Simulation summary

compound & system & functional & remark & ionization potential [eV] \\
\hline
PtTe$_2$ & free-standing 2D crystal & r²SCAN & - & 4.92 \\
BiSnSbS$_4$ & free-standing 2D crystal & GGA-PBE & doubtful & 5.96 \\
BiSb3Se6 & sheet & GGA-PBEsol & - & 5.50 \\
PtPbSe$_4$ & free-standing 2D crystal & HSE06 & - & 5.92 \\